First-principles data

Sr₂TiS₈O₂₈ in P2₁/c, monoclinic / DFT (r2SCAN) / hole mass (along a): 4.3 m_e
Cs3USe4 in P2/c / r2SCAN+rVV10 / hole mass (along b): 5.0 m_e / hole mass (at 18° from the normal to the bc plane): 18 m_e
La₄MgTi₃O₁₂ in P-1, triclinic / r2SCAN+U / hole mass (at 23° from [1−11]): 4.6 m_e / hole mass (at 16° from [011]): 5.4 m_e / hole mass (at 18° from [110]): 15 m_e
RbV₅S₈ in Cm, monoclinic / DFT (r2SCAN) / hole mass (along b): 1.2 m_e / hole mass (at 9° from [10−1]): 1.4 m_e / hole mass (at 30° from [101]): 4.2 m_e
calcium hexaborate in P2₁/c, monoclinic / DFT (r2SCAN) / hole mass (at 2° from [10−1]): 7.1 m_e / hole mass (at 3° from [101]): 17 m_e / hole mass (along b): 28 m_e
C₆H₄Cl₂MnN₂ in P2₁/c, monoclinic / r2SCAN+rVV10 / hole mass (along a): 5.2 m_e
Rb₂MnCr₂Se₆ in C2/m, monoclinic / r2SCAN+rVV10 / hole mass (along a): 1.1 m_e / hole mass (along b): 1.1 m_e / hole mass (normal to the ab plane): 29 m_e
phosphorus pentafluoride in P6₃/mmc, hexagonal / r2SCAN+rVV10 / hole mass (in the ab plane): 19 m_e / hole mass (along c): 8.8 m_e
KLiIBr in P3m1, trigonal / r2SCAN+rVV10 / hole mass (in the ab plane): 2.5 m_e / hole mass (along c): 4.2 m_e
ThH₂Br₂ in R-3m, rhombohedral / r2SCAN+rVV10 / hole mass (in the ab plane): 2.2 m_e / hole mass (along c): 1.4 m_e
Pa₂AmO₇ in R-3m, rhombohedral / DFT (r2SCAN) / hole mass (in the ab plane): 2.2 m_e
Ca₂Ru₇O₁₈ in P-1, triclinic / DFT (r2SCAN) / hole mass (at 44° from the normal to the ab plane): 2.0 m_e / hole mass (at 48° from the normal to the ab plane): 14 m_e / hole mass (at 27° from the normal to the bc plane): 28 m_e
TlPmMgBr₆ in P-31c, trigonal / r2SCAN+rVV10 / hole mass (in the ab plane): 0.95 m_e / hole mass (along c): 0.71 m_e
Rb₂CuCl₄·2H₂O in P4₂/mnm, tetragonal / DFT (r2SCAN) / hole mass (in the ab plane): 2.2 m_e / hole mass (along c): 2.6 m_e
Bi₂MgPtO₆ in P2₁/c, monoclinic / DFT (r2SCAN) / hole mass (at 7° from [10−1]): 0.77 m_e / hole mass (at 27° from the normal to the bc plane): 2.5 m_e / hole mass (along b): 4.6 m_e
MgFeTi4O10 in Amm2 / r2SCAN+U / hole mass (along c): 43 m_e
La₃BiTe₆ in Cmc2₁, orthorhombic / r2SCAN+rVV10 / hole mass (along a): 0.24 m_e / hole mass (along c): 1.1 m_e / hole mass (along b): 25 m_e
calcium sulfoaluminate in I-4, tetragonal / DFT (r2SCAN) / hole mass (in the ab plane): 13 m_e / hole mass (along c): 15 m_e
C₁₀H₆N₄O₅Zn in P-1, triclinic / r2SCAN+rVV10 / hole mass (at 6° from b): 3.7 m_e / hole mass (at 4° from a): 14 m_e
CsKZrSe₃ in C2/c, monoclinic / r2SCAN+rVV10 / hole mass (at 14° from [10−1]): 0.65 m_e / hole mass (at 10° from [101]): 1.3 m_e
CsKHgCl₄ in P2₁/m, monoclinic / r2SCAN+rVV10 / hole mass (along b): 0.55 m_e / hole mass (at 7° from the normal to the ab plane): 48 m_e
BaFe₂Se₃ in Pmc2₁, orthorhombic / r2SCAN+rVV10 / hole mass (along a): 4.7 m_e / hole mass (along c): 6.3 m_e / hole mass (along b): 7.0 m_e
IrSbS in Pbca, orthorhombic / DFT (r2SCAN) / hole mass (along c): 0.87 m_e / hole mass (along a): 0.89 m_e / hole mass (along b): 1.3 m_e
SrZn₂As₂ in Pnma, orthorhombic / DFT (r2SCAN) / hole mass (along a): 0.47 m_e / hole mass (along b): 0.69 m_e / hole mass (along c): 1.2 m_e